Computed values

Crystal	Symmetry	System	Functional	Remark	Specific surface energy [J m⁻²]
ilmenite NiTiO3	R-3	(11-20) surface, 5.0 Å film	rigid-ion Morse (force field)	not the ground state	1.7
V3C(100) surface	Pmmn	4.1 Å thick layer	PET-OMat-S (machine-learned potential)	-	2.4
ordered CuS0.5Te0.5(110) surface	I-42d	3.9 Å thick layer	LDA	-	0.6
CdCN2(110) surface	I-42d	3.4 Å thick layer	r2SCAN+D3(BJ)	doubtful: it includes the strain energy of another functional's geometry	0.4
ordered Mg0.4Zn0.6Te(100) surface	I-4m2	8.8 Å thick layer	PET-OMat-S (machine-learned potential)	-	0.2
Tl2BeSiTe4(100) surface	I-42m	4.2 Å thick layer	r2SCAN+SOC	doubtful: it includes the strain energy of another functional's geometry	0.2
Pd5Se(100) surface	C2/m	15.4 Å thick layer	r2SCAN+SOC	-	1.3
AlGaIrCa(11-20) surface	R3m	17.1 Å thick layer	GGA-PBEsol	-	1.4